Calculated properties

formula & symmetry & case & functional & remark & result & lab value \\
\hline
Rb2BiIO6 & Fm-3m, no. 225 & - & PBEsol & doubtful & average high-frequency dielectric constant 5.840; directionally averaged long-wavelength refractive index 2.417 & - \\
SrCa3SiGeO8 & C2, no. 5 & - & PBEsol & - & average high-frequency dielectric constant 3.258; directionally averaged long-wavelength refractive index 1.805 & - \\
AuAlSe2O8 & C2/m, no. 12 & - & AM05 & - & average high-frequency dielectric constant 3.187; directionally averaged long-wavelength refractive index 1.785 & - \\
Cd4BeTe5 & R3m & +2% uniaxial strain along [0001], other dimensions held & PBEsol & doubtful & average high-frequency dielectric constant 8.764; directionally averaged long-wavelength refractive index 2.961 & - \\
SiGeSe4O12 & P-1, no. 2 & - & r2SCAN & - & average high-frequency dielectric constant 3.291; directionally averaged long-wavelength refractive index 1.814 & - \\
Ca4PSbBr2 & P2/m, no. 10 & - & PBEsol & doubtful & average high-frequency dielectric constant 6.604; directionally averaged long-wavelength refractive index 2.570 & - \\
t-ZrO2 & - & - & PBEsol & - & average high-frequency dielectric constant 5.591; directionally averaged long-wavelength refractive index 2.365; extraordinary minus ordinary refractive index -0.130 & electronic permittivity = 4.9 (tetragonal, average over directions); ZrO2 (baddeleyite, P21/c): size of the birefringence = 0.07 (single crystal, at 589 nm); ZrO2 (tetragonal, P42/nmc): refractive index = 2.05 (film, visible region, approximate) \\
La2AgAuO6 & Pm & - & PBEsol & doubtful & average high-frequency dielectric constant 6.346; directionally averaged long-wavelength refractive index 2.519 & - \\
La2YTl3S3TeSe2 & P1 & - & r2SCAN & - & average high-frequency dielectric constant 6.943; directionally averaged long-wavelength refractive index 2.635 & - \\
CsRbLu2O4 & P-6m2, no. 187 & - & N12 & - & average high-frequency dielectric constant 3.820; directionally averaged long-wavelength refractive index 1.954; extraordinary minus ordinary refractive index -0.068 & - \\
CdZn3SeTe3 & R3m & at 8 GPa & PBEsol & doubtful & average high-frequency dielectric constant 8.505; directionally averaged long-wavelength refractive index 2.916 & - \\
CaCdSn2P4 & I-4, no. 82 & - & PBEsol & doubtful & average high-frequency dielectric constant 10.61; directionally averaged long-wavelength refractive index 3.257 & - \\
SrBaMgPAs & Cmc2_1, no. 36 & - & r2SCAN & - & average high-frequency dielectric constant 7.591; directionally averaged long-wavelength refractive index 2.755 & - \\
Na2MgHgF6 & R3, no. 146 & - & AK13 & - & average high-frequency dielectric constant 2.017; directionally averaged long-wavelength refractive index 1.420; extraordinary minus ordinary refractive index -0.006 & - \\
Na3BaCa2P2Sb & Amm2, no. 38 & - & r²SCAN+D4 & doubtful & average high-frequency dielectric constant 7.660; directionally averaged long-wavelength refractive index 2.768 & - \\
Tl4H2SeSBr2 & Pm & - & PBEsol & - & average high-frequency dielectric constant 7.485; directionally averaged long-wavelength refractive index 2.736 & - \\